Simulation summary

MACE-MPA-0 (machine-learned potential) gives FeCoNiAu3 (space group Pm) an energy relative to the composition-weighted average of FeCoNi4 and FeCoAu4 in their Amm2 forms of 37.19 meV atom⁻¹.